C6H4F4Br2N2 (P-1), on the lattice of C6H4F4I2N2
functional: DD-r2SCANH
calculated electronic band gap: 7.46 eV

Cd6Zn2Se5Te3 (P3m1)
functional: GAM
volume per atom: 32.4 Å3/atom

InCuBa₂O₃S (P4/nmm, #129), +4.5% shear strain between [110] and [001]
functional: DFT-HSE06
remark: doubtful: the cells may differ in a second way, such as a distortion that only some of them made, so their differences needn't come from the stated change
calculated electronic band gap: 1.70 eV

CSe₂ (P4₂/mnm, #136), at 2 GPa
functional: TASK
remark: doubtful
harmonic average of the effective mass of holes over crystal directions: 0.643 m₀